## reaction Mo(C6H6)2* → Mo(cyclo[CCHCHCHCHCH])(C6H6)* + H* on Mo(110) precovered with 1.1 C6H6 per nm², surface cell area 1.75 nm²
harmonic transition-state theory on optB88-vdW//rev-vdW-DF2 results
remark: the same calculation in rev-vdW-DF2 missed its lab check on clean surfaces' barriers; may be too fast, as any rise to the separated fragments isn't counted
log10 kf(200 °C) in s⁻¹: 5.8
log10 kf(300 °C) in s⁻¹: 7.0
log10 kf(400 °C) in s⁻¹: 7.9

## isolated Ni⁰–Cs⁰ atom pair, for the lowest state found, signed by the polarity of the cesium end
scalar-relativistic r2SCAN results
net electric dipole at a pair distance of 2.2 Å: 6.17 D

## L21 Cu2ZrAl, (001)-oriented single crystal, current direction [110], completely diffuse boundary scattering at the surfaces
r2SCAN + a Boltzmann size-effect model results
remark: not checked against measurements; its bulk resistivity comes from a calculation that missed its lab check
resistivity of a 5 nm wide square wire at 295 K: 43.2 μΩ cm
resistivity of a 10 nm wide square wire at 295 K: 29.2 μΩ cm
resistivity of a 20 nm wide square wire at 295 K: 22.5 μΩ cm

## ion-pair production in the gas phase (e + CrO2(NH2)2 → NH2⁺ + CrO2(NH2)⁻ + e)
CCSD(T)//ωB97X-D3(BJ) results
remark: not checked against measurements; some of this molecule's thresholds have a large triples correction; a structure keeps a stray imaginary mode
0 K thermochemical threshold energy: 12.11 eV

## OH-terminated amorphous SiO2 (4.1 OH nm⁻²), dicarbonyl(cyclopentadienyl)(ethyl)ruthenium adsorbed on a full inhibitor layer of (dimethylamino)trimethylsilane (bound by SiMe3(NMe2) + H* → SiC3H9* + C2H7N; 2.8 per nm²), less one molecule per cell,, 1.45 nm² supercell
transition-state theory on r2SCAN+rVV10 results
remark: not checked against measurements; one patch of a glass that a learned potential made; the slab has a lower form; with estimated vibrations
Arrhenius parameter Ea of molecular desorption at 250 °C: 0.59 eV
log10(ν_des / s⁻¹) for desorption of the intact molecule at 250 °C: 17.9
log10 of the rate coefficient for molecular desorption in s⁻¹ at 150 °C: 10.9
log10 of the rate coefficient for molecular desorption in s⁻¹ at 250 °C: 12.3

## m-HfO2, point defect Co_Hf, charge -2, spin 3/2, about C1 symmetry, nucleus: Hf with 7 O at 1.97 to 2.29 Å, 3.84 Å from the atom with the most spin
r2SCAN on HSE06 geometries results
∫(ρ↑ − ρ↓) dV over the atom's Voronoi cell: 0.005 electrons

## an interstitial N2 molecule in amorphous In-Zn oxide (In:Zn = 1:5), at a site beside a void where it rests at charge 0 as an N2 molecule, with N bonded to no metal, and N bonded to In at 2.57 Å, Fermi level at the conduction band minimum, against N2 gas
HISS results
remark: a learned potential made the glass; not checked against measurements; without dispersion; one site in one model
energy required to form the defect in charge state 0: 1.15 eV

## Ta(HBr)(NH2)Br* → Ta(NH2)Br* + HBr* on the N-terminated ε-TaN(10-11) surface
rev-vdW-DF2 results
remark: this method missed its lab check
activation energy (Ea) relative to the adsorbed reactant state: 0.09 eV

## β-Ga2O3, point defect W_i
r2SCAN with HSE06 band edges results
remark: a lower state may be missing; spin-orbit coupling matters here, and is left out; less sure for a partly filled d or f shell; an unsure finite-size correction; the host's gap may be too narrow
E(+6/+5) - E_VBM: 1.48 eV
E_CBM - E(+6/+5): 2.71 eV
E(+5/+4) - E_VBM: 2.15 eV
E_CBM - E(+5/+4): 2.05 eV
E(+4/+3) - E_VBM: 2.70 eV
E_CBM - E(+4/+3): 1.49 eV

## wurtzite AlN (P6_3mc), point defect Pd_Al, neutral defect with 3 unpaired electrons, concentration 1 × 10²⁰ cm⁻³, directionally averaged
r2SCAN + T-matrix and Boltzmann transport results
remark: this method missed its lab check; leaves out scattering by the defect's spin or reorientation
lattice thermal conductivity at room temperature with a boundary scattering length of 20 nm: 29.1 W m⁻¹ K⁻¹
lattice thermal conductivity at room temperature with a boundary scattering length of 100 nm: 60.3 W m⁻¹ K⁻¹
lattice thermal conductivity at room temperature with a boundary scattering length of 1000 nm: 91.9 W m⁻¹ K⁻¹

## pristine Pt(111) surface, reaction RuCp2 → Ru(C5H5)* + C5H5* (dissociative adsorption), 1.07 nm² surface cell
RPBE//r2SCAN+rVV10 results
remark: not checked against measurements; its electronic state is in doubt
reaction energy relative to the separated reactants: 0.18 eV
ΔE_rxn from the separated reactants to the product, at the most favourable site found: 0.06 eV

## N dangling bond (backed by three Ga) with O in place of the N near the interface of Al2SiO5 on GaN(0001), depth 1.2 Å in the GaN, N-polar (000-1) face against Al2SiO5, interface 2
r2SCAN results
remark: one site in one model; not checked against measurements
passivation reaction energy (negative if exothermic) exchanging atoms with O2 molecules and N2 molecules (Fermi level at mid-gap of GaN): -4.01 eV

## C on Si's site near the interface of nitrided SiO2 on 4H-SiC(11-20), 3.7 Å past interface 2 into 4H-SiC, position bonded to 4 carbon atoms
HSE06 results
remark: one site in one model
total spin moment in charge state -1: 1 Bohr magnetons
d_min of the C atom (bond to C, q = -1): 1.561 Å
IAO-based partial atomic charge on C at total charge -1: -0.02 e
Hirshfeld spin on the main spin-bearing atom, C, q = -1: 0.45 Bohr magnetons

## ScHI2* dissociation to ScI2* + H* on the Al3Sc(111) surface exposing both Al and Sc
RPBE//rev-vdW-DF2 results
remark: this method puts whole depositions too far uphill
ΔE_rxn (species adsorbed separately): -0.12 eV

## the reaction AlH2(N(CH3)3)* → AlH(N(CH3)3)* + H* on Cu(111)
optB88-vdW//rev-vdW-DF2 results
remark: the same calculation in rev-vdW-DF2 missed its lab check
activation energy (Ea) relative to the adsorbed reactant state: 0.17 eV

## the gas-phase dissociation CrH2⁺ (rearranged) → CrH⁺ + H
ωB97M-V//ωB97X-D3(BJ) results
remark: not checked against measurements
reaction energy for dissociation at 0 K: 3.26 eV

## gas-phase DEA reaction GeHI2 + e⁻ → GeHI⁻ + I
r2SCAN-D4//ωB97X-D3(BJ) results
remark: not checked against measurements
0 K thermochemical threshold energy: -0.01 eV

## Si(110), with one H on each top Si atom, reaction PH2(tBu) → PH(tBu)* + H* (opening one of the surface's Si-Si bonds; PH2(tBu) = (tert-butyl)phosphine), 1.25 nm² cell
ωB97M-V//r2SCAN+rVV10 results
remark: r2SCAN+rVV10 missed its lab check on barriers
ETS − EIS, with the adsorbed state as initial state (IS): 1.88 eV
saddle-point energy relative to the isolated reactants: 1.50 eV

## SiH2Cl* dissociation to SiHCl* + H* on the CoSi(100) surface exposing both Co and Si
harmonic transition-state theory on RPBE//rev-vdW-DF2 results
log10 kf(200 °C) in s⁻¹: 11.2
log10 kf(300 °C) in s⁻¹: 11.6
log10 kf(400 °C) in s⁻¹: 12.0

## wurtzite GaN with Lu on 16.7% of the cation sites, stress-free, one quasi-random Ga40Lu8N48 cell, lowest unconstrained path found for polarization reversal in 48 formula units
HSE06 on r2SCAN+rVV10 geometries results
calculated band gap Eg (at the transition state): 2.97 eV

## SiH3SiH(ads) → SiH3(ads) + SiH(ads) on hexagonal MoSi2(10-11) (Si termination)
harmonic transition-state theory on optB88-vdW//rev-vdW-DF2 results
remark: the same calculation in rev-vdW-DF2 missed its lab check on barriers; an earlier saddle may be higher
log10(k_rev/s⁻¹) at 300 °C, per site at unit coverages: 3.9

## O vacancy in the vicinity of the a-SiO2/a-Al2O3 interface, 0.6 Å into the amorphous Al2O3 from interface 1, total charge +1, reaction: H in the O vacancy → the vacancy + H on a nearby anion
HISS results
remark: one path at one site in one model; not checked against measurements
ETS − EIS: 2.25 eV
Ea,rev: 0.49 eV
reaction energy ΔEr (EFS − EIS): 1.76 eV

## the reaction Al(CH3CH(CH2)CH3)2* + NiCl2* → Al(CH3CH(CH2)CH3)2Cl* + NiCl* on Al/Ni-terminated NiAl(110)
RPBE//rev-vdW-DF2 results
remark: the saddle has no imaginary mode on a rigid slab
transition-state energy relative to the separately adsorbed reactants: 0.59 eV

## pristine Ru(0001), reaction Ru(EtCp)2 → C14H17Ru* + H* (by C-H scission; Ru(EtCp)2 = bis(ethylcyclopentadienyl)ruthenium) at a full inhibitor layer of 1,2-ethanedithiol (bound by ethanedithiol → C2H5S2* + ½ H2; 3.2 per nm²), 1.57 nm² supercell
r2SCAN+rVV10 results
remark: the inhibitors move aside, over an unknown barrier
C–H distance between the reacting atoms in the transition state: 1.55 Å
H–Ru distance between the reacting atoms in the transition state: 1.73 Å
C–Ru distance between the reacting atoms in the transition state: 2.20 Å

## aqueous cleavage of the As-O bond of As(OH)2-OAs(OH)2 (a cluster model of the native oxide of a III-V compound of As) by HF with H3O⁺, microsolvated by 3 additional H2O, c(preassociated etchant) = 1 mol/L, direct path without an adduct
ωB97M-V/SMD//B3LYP-D4 results
remark: this method missed its lab check
Δ‡G at 25 °C (greatest increase from the reactants or any preceding local minimum): 51.2 kJ mol⁻¹
log₁₀(k_TST/s⁻¹) per bond (25 °C, [preassociated etchant] = 1 M): 3.8

## amorphous InGaZnO4 of low density (5.53 g/cm³), O atom (bonded to 2 Ga and 1 Zn at 1.86 to 1.92 Å), defect-free, quenched sample 3
r2SCAN with semicore states results
remark: such values missed their lab check; a learned potential made the glass
¹⁷O QCC (C_Q): 4.74 MHz

## Sr-doped polar orthorhombic ZrO2 (Pca2₁) with Sr on 3.12% of cation sites and charge-compensating vacancies on 1.56% of O sites, (001) film, biaxial strain ε = -1%, one quasi-random cation arrangement in a Zr31SrO63 cell
r2SCAN+rVV10 results
remark: not checked against measurements
calculated band gap Eg (counting any defect levels): 4.01 eV

## single Ir atom on free-standing monolayer 1H-TaS2 with one S of the top layer substituted by O, adatom arriving from the upper side, at its relaxed position
rev-vdW-DF2 results
remark: the same calculation in r2SCAN+rVV10 missed its lab check
z (mid-plane of the sheet = 0): 1.68 Å

## NH2/NH-terminated β-Si3N4(0001) (6.0 NH2 nm⁻², 6.0 NH nm⁻²), reaction N-SiH3* + NH3 + NH3 → N-SiH2(NH2)* + H2 + NH3 (co-reactant's ligand exchange; following N-H* + SiH3(NiPr2) → N-SiH3* + HNiPr2; the grafted Si is bonded to one NH of the surface), 1.50 nm² surface cell
ωB97M-V//r2SCAN+rVV10 results
remark: not checked against measurements
co-adsorption energy of both molecules before reaction, negative if bound: -0.67 eV
energy of the separated products relative to the separated reactants: -0.48 eV
reaction energy ΔE, separated reactants → adsorbed products (before desorption): -0.88 eV
energy change on desorption of both gaseous reaction products: 0.40 eV

## tetragonal (P42/nmc) ZrO2 with Y on 6.25% of the cation sites and F on 3.12% of the anion sites, stress-free, one quasi-random Zr30Y2O62F2 cell
HSE06 on r2SCAN+rVV10 geometries results
remark: not checked against measurements
calculated band gap Eg (counting any defect levels): 5.73 eV

## reaction HF + Ta(O)(OH)2(OTa(O)(OH)2) → Ta(O)F(OH)2 + Ta(O)(OH)3 in aqueous solution, un-ionized molecules at 1 M in pure water, without explicit solvation
DLPNO-CCSD(T)/CBS//B3LYP-D4 plus ωB97M-V/SMD solvation results
remark: checked against only a few measurements; the continuum hydrates HF too weakly
reaction free energy at 25 °C: -17.4 kJ mol⁻¹

## gas-phase dissociation P(NMe2)2⁺ → P(NMe2) + NMe2⁺
ωB97M-V//ωB97X-D3(BJ) results
remark: not checked against measurements; a ground state's spin is unsure; the ion is taken intact, though it has a lower isomer
reaction energy for dissociation at 0 K: 6.11 eV